5-layer stack of BN in Ab Bc Ab Bc Ca stacking, stacking listed bottom to top, anions in uppercase / HSE06-D3(BJ) on r2SCAN+rVV10 geometries (remark: not checked against measurements) / out-of-plane potential difference (top minus bottom, in vacuum) 227.4 mV / out-of-plane 2D polarization (positive upward) 2.013 pC/m